Simulation summary

Q: What does r2SCAN with HSE06 band edges give for Pt substituting for Ga in gallium aluminum phosphide (Ga3AlP4) (space group P-43m, #215) (atomically ordered alloy, each species in equilibrium with its pure elemental phase) (remark: not checked against measurements)?
A: The defect formation enthalpy with the Fermi energy at midgap is 1.94 eV and the favoured charge state with the Fermi energy at the middle of the band gap is 0.00 e.

Task: estimate the rev-vdW-DF2 with HSE06 band edges result for Ge substituting for In in indium aluminum arsenide (InAl3As4) (space group P-43m, #215) (atomically ordered alloy, each species in equilibrium with its pure elemental phase) (remark: not checked against measurements).
Answer: defect formation enthalpy with the Fermi energy at midgap 0.56 eV and favoured charge state with the Fermi energy at the middle of the band gap 1 e